Computed values

| compound | space group | case | functional | result | experiment |
|---|---|---|---|---|---|
| Sr₂Au₃Ag₄ | Fmmm | ε_[001] = -1.5%, uniaxial | r²SCAN | density of states within about 0.2 eV of the Fermi level 0.332 states/eV per atom; energy relative to the unstrained cell 1.112 meV/atom; uniaxial stress, positive in tension -1.230 GPa | - |
| Sc₂Te₂S | R3̄m | - | rev-vdW-DF2 | density of states within about 0.2 eV of the Fermi level 0.192 states/eV per atom | - |
| Ta₂FeIr₂NiZn₂ | P4̄m2 | - | DFT-LDA | density of states within about 0.2 eV of the Fermi level 0.463 states/eV per atom | - |
| rock-salt NpS | - | - | HSE | density of states within about 0.2 eV of the Fermi level 0.942 states/eV per atom; spin polarisation near the Fermi level 50.53 %; largest spin moment on one atom 3.493 μB | ordered moment 0.9 μB (NaCl type, for Np) |
| PtCu₃ | Pmm2 | - | GGA-PBEsol | density of states within about 0.2 eV of the Fermi level 0.365 states/eV per atom; mean Fermi velocity 6.013 10⁵ m/s | - |
| Ta₂WCo₅ | Pmmm | - | WC | density of states within about 0.2 eV of the Fermi level 1.017 states/eV per atom | - |
| HfZrVN2 | Cm | - | AM05 | density of states within about 0.2 eV of the Fermi level 0.417 states/eV per atom | - |
| Sc₂OsCu | P4/mmm | - | DFT-LDA | density of states within about 0.2 eV of the Fermi level 0.589 states/eV per atom; mean Fermi velocity 4.523 10⁵ m/s | - |